First-principles data

TaNbCo2Si4 (P-4m2) was studied in PBEsol+DMFT, where its largest lasting moment of a d shell in the paramagnet equals 0.287 μB, its largest instantaneous moment of a d shell equals 1.701 μB and its mass enhancement of the quasiparticles equals 1.348.